Calculated properties

Crystal; Symmetry; System; Theory; Remark; Result
orthorhombic Cd3ZnS3Se; #46; neutral S-on-Se antisite (S_Se), 32-atom supercell, elemental reference states; DFT (PBEsol); -; formation energy E_f -0.2 eV
Ba2Se3S; Pc; -; MACE-MPA-0+D3(BJ) (machine-learned potential); -; "isotropic shear modulus μ (Hill approximation) 9.79 GPa; Hill-averaged Young's modulus 26.95 GPa; highest zone-center phonon frequency of the computed cell 293.8 cm-1; formation energy referenced to the C2/c phases of BaSe2 and BaS2 19.62 meV per atom; Poisson's ratio νH in the Hill approximation 0.376; longitudinal sound velocity vl (polycrystalline) 3.238 km s⁻¹"
rhombohedral ordered In0.4Ga0.6As; #160; neutral In-on-Ga antisite (In_Ga) (site 1 of 3), 30-atom supercell, elemental reference states; DFT (PBE); -; formation energy E_f 0.2 eV
rhombohedral GaTaC2; #160; -; DFT (PBEsol); -; calculated Eg^dir 1.538 eV
tetragonal InAl2PAs2; #119; (100) surface plane, 6.1 Å thin film; PET-MAD-S 1.6 (machine-learned potential); -; surface energy per unit area 0.8 J/m2
monoclinic ordered SnS1.75Se0.25; #8; 2D form, 1L nanosheet; PBE+D3(BJ); -; harmonic mean of the directional hole effective masses 0.438 m_e
orthorhombic CdMnTe2; #65; I replacing Te (I_Te) (next to 4 Cd and 2 Mn), 1 in every 16 substituted; DFT (PBE); doubtful; "net spin magnetic moment per cell 0.002 μ_B; largest atomic spin magnetic moment 4.323 μ_B"
trigonal ordered Hf0.5Ti0.5Se2; #164; neutral Ti vacancy (V_Ti), 24-atom supercell, elemental reference states; DFT (PBE); doubtful: it includes the strain energy of another functional's geometry; formation energy E_f 5.6 eV